IrMgMnZr in F-43m by HISS → magnetic moment 1.00 μB per atom
AlN in R3m by PET-OMAD-S (machine-learned potential) → mean lattice thermal conductivity at 300 K 216.2 W/(m K), lattice thermal conductivity across the c axis at 300 K 238.0 W/(m K), lattice thermal conductivity along the c axis at 300 K 172.5 W/(m K), mean lattice thermal conductivity at 300 K with a single isotope of each element 216.4 W/(m K); vs measured: AlN (P63mc): thermal conductivity = 180 W/(m K) (substrate ceramic); AlN (hexagonal, P63mc): thermal conductivity = 285 W/(m K)
AgAsAuO8PSr2 in Amm2 by MACE-MPA-0 (machine-learned potential) → bulk modulus 81 GPa
AuInLiSc in F-43m by PET-OMat-S (machine-learned potential) → shear modulus (Hill average) 45.89 GPa, Young's modulus (Hill average) 115.8 GPa, elastic constant C11 112.5 GPa, elastic constant C12 65.20 GPa, elastic constant C44 71.35 GPa, Poisson's ratio (Hill average) 0.262
KCd2InTe2Se2 in Fmm2 by HSE06 → volume 34.6 Å³ per atom
Pd5Sn in C2 by HSE06 → volume 15.6 Å³ per atom
IrTiV2 in P4_2/mmc by PBEsol → volume 13.8 Å³ per atom
CuIn2PS2 in I-4m2 by LAK (remark: doubtful: it includes the strain energy of another functional's geometry) → formation energy -0.65 eV per atom